Calculated properties

formula; symmetry; functional; remark; formation energy referenced to the Pmn21 phases of Cu₂HgSiS₄ and Ag₂HgSiS₄ [meV atom⁻¹]
Hg₂AgCu₃Si₂S₈; P1, #1; optPBE-vdW; doubtful: it includes the strain energy of another functional's geometry; 5.673